One impact of a neutral 50 eV Ar atom on α-quartz SiO₂(0001) with 9.7 geminal silanols per nm², after adding 5.6 HF per nm² (incident along the normal, aimed at a point 0.1 Å from the highest Si atom, on a line that passes 0.63 Å from O 3.1 Å above the top and 0.63 Å from H 2.6 Å above the top, slab at 0 K, at the moment of the greatest force on the projectile) was studied in r2SCAN molecular dynamics (remark: one trajectory, not a mean), where its force on the projectile equals 35.6 eV/Å, its distance from the projectile to the nearest O atom equals 1.48 Å and its depth of the projectile (below the host's highest atom, negative above it) equals -4.09 Å.